Calculated properties

Formula, Symmetry, Case, Theory, Remark, Result
MoCo4Pt intermetallic, "F-43m, cubic", -, TM, doubtful, volume 12.0 Å³ per atom
Al6N2P3As, P3m1, +1% biaxial strain in the (0001) plane, DFT (PBEsol), -, volume 17.5 Å³ per atom
titanium indium phosphide Ti4InP3, "P63/mmc, hexagonal", -, MACE-MPA-0 (machine-learned potential), without LO-TO splitting, highest zone-center phonon 358 cm⁻¹
Ca5B3O9F, "Cm, monoclinic", +2.25% shear strain between [100] and [010], DFT (PBEsol), -, onset of strong absorption (10 per μm) 6.173 eV; reflectance at 589 nm 7.991 %; refractive index at 589 nm 1.788; extinction coefficient at 589 nm 0.000; refractive index at 193 nm 2.406; extinction coefficient at 193 nm 0.277
AuNCO, "Pm, monoclinic", on the lattice of AgNCO, HSE06 hybrid DFT, -, onset of strong absorption (10 per μm) 1.772 eV; reflectance at 589 nm 29.85 %; refractive index at 589 nm 3.187; extinction coefficient at 589 nm 0.801; refractive index at 193 nm 1.857; extinction coefficient at 193 nm 1.868
magnesium gold indium sulfide Mg2AuInS4, "I-42m, tetragonal", -, PET-MAD-S 1.6 (machine-learned potential), -, volume 23.4 Å³ per atom
potassium mercury phosphide K4HgP2, "R-3m, rhombohedral", -, B3LYP, -, calculated band gap 2.05 eV
yttrium scandium indium nitride YSc3InN5, "Imm2, orthorhombic", -, DFT (PBEsol), -, hole mass (harmonic mean over directions) 0.450 m_e; median energy of the optical transitions 4.417 eV
Se2S, P21, -, DD-PBE0, -, calculated smallest direct gap 2.648 eV
PbZrN2, R-3m, on the lattice of CaZrN2, r2SCAN meta-GGA, -, elastic constant C33 425.2 GPa; elastic constant C44 136.2 GPa; Poisson's ratio (Hill average) 0.289; longitudinal speed of sound in a polycrystal 6.413 km/s; transverse speed of sound in a polycrystal 3.495 km/s; elastic Debye temperature 490.1 K
Ag2GeSiTe4, Fmm2, -, HSE12s, -, calculated band gap 0.54 eV
silver technetium fluoride Ag2TcF6, "P-3m1, trigonal", -, vdW-DF3-opt2, doubtful: it includes the strain energy of another functional's geometry, formation energy -1.54 eV per atom
Pb2Zn2STe3, "R3m, rhombohedral", -, B1WC, -, calculated smallest direct gap 1.569 eV
strontium tantalum oxide SrTa2O6, "C2/m, monoclinic", +1.5% biaxial strain in the (100) plane, HSE06 hybrid DFT, -, lattice constant a 9.941 Å; lattice constant b 3.923 Å; lattice constant c 7.699 Å; density 6.679 g/cm³; mean distance to the nearest neighbour 1.953 Å; shortest distance from Ta to its first shell of neighbours 1.817 Å
Al3B3N4As2, P3m1, on the lattice of Al3B3N4P2, LAK, "doubtful: the average over energy may be far from the value at the Fermi level itself, and can even change the other way", density of states within about 0.4 eV of the Fermi level 0.089 states/eV per atom
sodium manganese bismuth oxide Na3Mn2BiO6, "C2/m, monoclinic", at 15 GPa, HSE06 hybrid DFT, -, volume 10.8 Å³ per atom
calcium silver tin selenide CaAg2SnSe4, "I-42m, tetragonal", -, EV93, -, calculated band gap 1.14 eV
zinc lead oxide ZnPb3O4, "Amm2, orthorhombic", -, DFT (PBEsol), without LO-TO splitting, highest zone-center phonon 454 cm⁻¹
C6H5FN2, P-1, -, HSE06+D3(BJ), doubtful, hole mass (harmonic mean over directions) 3.933 m_e
MgNbPt2 intermetallic, "P4/mmm, tetragonal", -, r2SCAN meta-GGA, -, volume 15.8 Å³ per atom
Ir7Al intermetallic, "Fm-3m, cubic", -, r2SCAN meta-GGA, -, density of states within about 0.2 eV of the Fermi level 0.698 states/eV per atom
Sc2MnNi2 intermetallic, "Immm, orthorhombic", -, MACE-MPA-0 (machine-learned potential), not the ground state, volume 16.1 Å³ per atom
Ga5Al3TeSe7, "P3m1, trigonal", -, rev-vdW-DF2, -, hole mass (harmonic mean over directions) 0.268 m_e
HfV5, Cmmm, -, HSE06 hybrid DFT, without LO-TO splitting, highest zone-center phonon 294 cm⁻¹